When dilute Nb incorporated on the Ru sublattice in Ru2B3 (P63/mmc, #194) is calculated with r2SCAN, the dissolution energy at saturation is 1.55 eV and the misfit volume ΔV is 4.4 Å³ per solute atom.

When a B vacancy defect in h-boron nitride is calculated with r2SCAN+rVV10 with HSE06 band edges (remark: The perfect crystal gains by a distortion that a defect or a carrier set off in another calculation, so it is probably unstable at 0 K, and these numbers are for the undistorted form), the unpaired-electron count n_unp at a net charge of +2 is 1, the unpaired-electron count n_unp at a net charge of +1 is 0.00, the unpaired-electron count n_unp at a net charge of 0 is 1, the unpaired-electron count n_unp at a net charge of -1 is 2 and the unpaired-electron count n_unp at a net charge of -2 is 1.

We ran r2SCAN with HSE06 band edges on a H interstitial defect in TmMoO4F (C2/m, #12) and found that its free-to-bound emission linewidth at 300 K (hole capture in charge state 0) is 0.80 eV.

When Ag2Bi2Al2S3Cl8 (0001) (P-62c, #190) (terminated by Cl over Al) is calculated with r2SCAN+rVV10, the cleavage energy is 18.0 meV/Å² and the tensile surface stress τ averaged over in-plane directions is 0.0 N/m.